We ran r²SCAN + spin-orbit coupling on cubic BaNa6Br8 (Fm-3m) and found that its valence-band spin-splitting energy is 0.00 meV, its coefficient α of the SOC-induced valence-band spin splitting is 0.00 eV Å, its CB spin splitting is 0.00 meV and its conduction-band spin-splitting coefficient α is 0.00 eV Å. We ran r²SCAN + spin-orbit coupling on monoclinic C7H3CdNO4 (P21/c) and found that its valence-band spin-splitting energy is 0.00 meV, its coefficient α of the SOC-induced valence-band spin splitting is 0.00 eV Å, its CB spin splitting is 0.00 meV and its conduction-band spin-splitting coefficient α is 0.00 eV Å. When trigonal AlPbAtO6 (P312) is calculated with r²SCAN + spin-orbit coupling, the valence-band spin-splitting energy is 5 meV, the CB spin splitting is 2 meV and the conduction-band spin-splitting coefficient α is 0.10 eV Å. When phenakite-type ZnLiPO4 is calculated with r²SCAN + spin-orbit coupling, the valence-band spin-splitting energy is 0.00 meV and the CB spin splitting is 0.00 meV. When NaGaH3BP2O10 (C2/c) is calculated with r²SCAN + spin-orbit coupling, the valence-band spin-splitting energy is 0.00 meV, the coefficient α of the SOC-induced valence-band spin splitting is 0.00 eV Å, the CB spin splitting is 0.00 meV and the conduction-band spin-splitting coefficient α is 0.00 eV Å. When triclinic Nb2YO5N (P1) is calculated with r²SCAN + spin-orbit coupling, the valence-band spin-splitting energy is 0.00 meV and the CB spin splitting is 14 meV. We ran r²SCAN + spin-orbit coupling on Ac2GeI2 (P-3m1) and found that its valence-band spin-splitting energy is 0.00 meV, its coefficient α of the SOC-induced valence-band spin splitting is 0.00 eV Å, its CB spin splitting is 0.00 meV and its conduction-band spin-splitting coefficient α is 0.00 eV Å. We ran r²SCAN + spin-orbit coupling on monoclinic C17H11N3O3 (P21) and found that its valence-band spin-splitting energy is 0.00 meV and its CB spin splitting is 0.00 meV.